Calculated properties

substitutional phosphorus on an iridium site in a-Ir45Ta55, arithmetic mean over sites
functional: RPBE on r2SCAN geometries
remark: the same calculation in r2SCAN missed its lab check; a learned potential made the glass; only 1 site gave a value; sites were chosen for an easy hop of the host's atom
vacancy-assisted diffusion activation energy measured from the Ir self-diffusion value (difference of migration barriers, less the binding to the vacancy): -1.35 eV